Calculated properties

HSE06 on r2SCAN geometries predicts that a Zn atom (bonded to 4 O; 2.39 Å from the defect) at interstitial H (charge +1; as a hydroxyl; nearest metals Zn at 2.4 Å, Zn at 2.4 Å, In at 2.5 Å, Zn at 2.8 Å and In at 2.9 Å) in amorphous In-Ga-Zn oxide (In:Ga:Zn = 5:1:6) (remark: such values missed their lab check; a learned potential made the glass) has a ⁶⁷Zn quadrupole coupling constant (C_Q) of 14.2 MHz.
transition-state theory on HSE06-D3(BJ)//r2SCAN+rVV10 gives the reaction [C2H5O]* + HfI4 → I* + [C2H5O]HfI3 at a full inhibitor layer of ethanol (bound by EtOH + OH* → C2H5O* + H2O; 5.9 per nm²), less one molecule per cell, on a-HfO2 (6.7 OH/nm²) (at a gas pressure of 10 Pa, in a 1.19 nm² simulation cell) (remark: not checked against measurements; a lower path may exist; from a constrained structure, not a true saddle; in the adsorbed product the ligand only bridges to the surface; one patch of a glass that a learned potential made; the top may be a constrained point on the way into the layer; with estimated vibrations) a log10(k_−1/s⁻¹) for the reverse step at 250 °C of -1.4.
transition-state theory on rev-vdW-DF2//r2SCAN+rVV10 gives the reaction O-H* + MoOCl4 → O-MoOCl3* + HCl on methylated a-SiO2 representing SiOCH, with surface densities of 2.8 nm⁻² for Si-CH3 and 1.4 nm⁻² for OH (at a gas pressure of 10 Pa, in a 1.45 nm² simulation cell) (remark: this method missed its lab check on sticking probabilities; one patch of a glass that a learned potential made; the slab may have a lower form) an Arrhenius activation energy of the reaction from the adsorbed state at 250 °C of 0.52 eV, a log10 of the surface reaction rate constant relative to the adsorbed state, k in s⁻¹, T = 250 °C of 7.6, a log10(k_−1/s⁻¹) for the reverse step at 250 °C of 9.1 and a log10 of the reactive sticking coefficient at 250 °C of -4.6.
ωB97X-D3(BJ) gives gaseous BFBr⁻ (singlet, anion of: bromofluoroboron) a harm. freq. (mode 1/3, ascending) of 118 cm⁻¹, a harm. freq. (mode 2/3, ascending) of 306 cm⁻¹ and a harm. freq. (mode 3/3, ascending) of 1211 cm⁻¹.
HSE06 gives Co substituting for W in free-standing monolayer 2H-WSe2 (remark: such sites, shapes and spins missed their lab check) a net magnetic moment from spin at q = +1 of 2 μB, a Co–Se bond length to the nearest neighbor (q = +1) of 2.42 angstrom, a Bader charge of the Co atom in charge state +1 of 0.62 e, a net magnetic moment from spin at q = 0 of 3 μB, a Co–Se bond length to the nearest neighbor (q = 0) of 2.40 angstrom and a Bader charge of the Co atom in charge state 0 of 0.64 e.
scalar-relativistic r2SCAN gives the Ba + Re system (two neutral atoms in free space) (lowest-energy state found, ratio of the interatomic potential to the unscreened nuclear repulsion) (remark: not checked against measurements; lacks spin-orbit coupling, which matters here) a V(r)/[Z₁Z₂e²/(4πε₀r)] at a separation of 1.2 Å of 0.00259, a V(r)/[Z₁Z₂e²/(4πε₀r)] at a separation of 1.3 Å of 0.00180, a V(r)/[Z₁Z₂e²/(4πε₀r)] at a separation of 1.4 Å of 0.00124, a V(r)/[Z₁Z₂e²/(4πε₀r)] at a separation of 1.5 Å of 0.000827, a V(r)/[Z₁Z₂e²/(4πε₀r)] at a separation of 1.6 Å of 0.000537 and a V(r)/[Z₁Z₂e²/(4πε₀r)] at a separation of 1.8 Å of 0.000197.
r2SCAN gives antipolar orthorhombic (Pbca) HfO2 with Bi on 6.25% of the cation sites and compensating vacancies on 1.56% of the O sites (stress-free, one quasi-random Hf30Bi2O63 cell) (remark: not checked against measurements) a ΔE relative to the polar Pca2_1 phase of -8.6 meV per formula unit.
ωB97M-V//ωB97X-D3(BJ) predicts that the gas-phase dissociation SnCl2(SMe2) → SnCl(SMe2) + Cl (remark: not checked against measurements) has an energy required to break the bond at T = 0 K of 4.06 eV.
r2SCAN predicts that polar Pca2₁ HfO2 containing Al on 12.5% of cation sites together with compensating O-site vacancies on 3.12% of O sites ((111)-oriented film at -2% biaxial strain, single Hf28Al4O62 special quasirandom structure) (remark: not checked against measurements; a more distorted form of the stress-free polar phase is lower) has a tr(ε^S)/3 (static, relative) of 23.0, a static dielectric constant normal to the film at fixed strain of 24.6, a one third of the trace of the optical dielectric tensor of 4.49, a static k value along the long a-axis at fixed strain of 17.9, a static dielectric tensor component ε22 at constant strain of 23.9 and a polar-axis (c) static dielectric constant, strain-clamped of 27.0.
r2SCAN gives an In atom (with a share of the trapped electrons; neighbours O at 2.13, 2.22, 2.26 and 2.29 Å; nearest metal In at 2.87 Å; 1.71 Å from the defect) at an O vacancy (charge 0; the missing O was bonded to 3 In; nearest metals In at 1.7 Å, In at 1.9 Å, In at 2.3 Å, In at 3.1 Å and Ga at 3.3 Å) in amorphous In-Ga-Zn-O (In:Ga:Zn = 2:1:1) (remark: not checked against measurements; a learned potential made the glass; with the core hole its sign may differ) an initial-state contribution to the In 1s binding energy shift from the average over In atoms in the defect-free film of 0.28 eV and an initial-state chemical shift of the In 1s XPS binding energy from the same atom's defect-free value of 0.24 eV.
r2SCAN ΔSCF on r2SCAN+rVV10 geometries gives a C atom (in a molecule with no bond to the surface; bonded to 2 O and C) of intact adsorbed acetic acid on β-Si3N4 (0001) with surface densities of 6.0 nm⁻² for NH2 and 6.0 nm⁻² for NH (adsorbate coverage of 0.67 per nm²) (remark: not checked against measurements; less sure, as electrons probably drifted into a level that the hole pulls down) a chemical shift ΔEb of the carbon 1s binding energy relative to carbon bonded to 2 oxygen atoms and to carbon in AcOH vapour of -2.34 eV and a final-state contribution to the C 1s core-level shift relative to C bonded to 2 O and C in gas-phase AcOH of -1.30 eV.
B2GP-PLYP-D3(BJ)//ωB97X-D3(BJ) predicts that the gas-phase electron-impact dissociative ionization e + CF3CH2CH3 → CF3⁺ + C2H5 + 2e (parent molecule: 1,1,1-trifluoropropane) (remark: this method's mean absolute error is over its lab check's limit) has a thermochemical reaction threshold ΔE(0 K) of 13.28 eV.
r2SCAN+rVV10 predicts that initially bare bixbyite Y2O3(111), after adsorbing 3.1 HF per nm² (1.94 nm² cell) has a modification-induced vacuum level shift, measured against the potential deep inside the slab of -0.76 eV.
r2SCAN+rVV10 predicts that the reaction O-H* + RuCp2 → O-Ru(C5H5)* + CpH (RuCp2 = bis(cyclopentadienyl)ruthenium) on amorphous WO3 with an OH density of 4.1 nm⁻², as a model of native W oxide (lateral cell area: 1.46 nm²) (remark: not checked against measurements; one patch of a glass that a learned potential made) has a reaction energy with the products still adsorbed, referenced to the separated reactants of -0.11 eV.
PBEsol ΔSCF on r2SCAN+rVV10 geometries gives a surface W atom (bonded to 10 W, and to O of the adsorbate; 0.1 Å above the adsorbate-free surface's top heavy atom; one of 2 alike) beside intact adsorbed CO2 on clean W(110) (adsorbate coverage of 0.88 per nm²) (remark: its lab check passed, but had no case like this; at best metastable, as a reacted form is lower) a W 4f7/2 BE (vs. EF, one-point calibration to experiment) of 31.40 eV and an EB(W 4f7/2) − EB(substrate W 4f7/2) of 0.01 eV.
rev-vdW-DF2 gives solid Ir(C6H10)(C5H5) (C6H10 has SMILES C=C(C)C(=C)C) (molecular crystal, space group P21/c, Z = 4 in the primitive cell, hypothetical structure based on the Co analogue) (remark: this method missed its lab check on differences between like compounds; probably too high, as the crystal has no thermal expansion or disorder) a ΔS_sub(298 K, 1 bar) of 201 J/(mol K).